## TiRuO4(0 1 0) surface [Cmmm], 10.0 Å thick film
DFT-PBE results
electron work function: 5.69 eV

## AgAl6 [C2/m], neutral silver on the aluminum site (next to 3 Ag and 9 Al), 28-atom supercell, Al-rich conditions
DFT-PBE results
remark: doubtful: it includes the strain energy of another functional's geometry
ΔEf: -0.19 eV

## Hf2CN(1 1 0) surface [P4/mmm], 9.2 Å thick film
DFT-PBE results
mean nearest-neighbor separation: 2.218 Å
z_max − z_min of the slab's atomic positions: 7.033 Å
minimum atomic pair distance r_min: 2.127 Å

## Pt3NiS4(1 1 0) surface [Pmmm], 9.0 Å thick film
DFT-PBE results
calculated energy gap: 0.28 eV

## NaLaOSe(11-20) surface [R3m], 12.0 Å thick film
HSE06@PBE results
calculated energy gap: 2.62 eV

## cubic InP(1 1 0) surface [F-43m], 4.2 Å thick film
DFT (LDA) results
E_vac − E_VBM: 5.54 eV
measured: ionisation energy = 5.68 eV (single crystal, (110) face, photoelectric threshold)

## MgSiO3 [R32]
PBE+U results
calculated energy gap: 4.88 eV
measured: MgSiO3 (enstatite, Pbca): band gap = 8.8 eV (300 K, normal-incidence specular reflectance)

## NaCuO2(0 1 0) surface [C2/m], 5.5 Å thick film
DFT-r2SCAN results
E_vac − E_VBM: 5.45 eV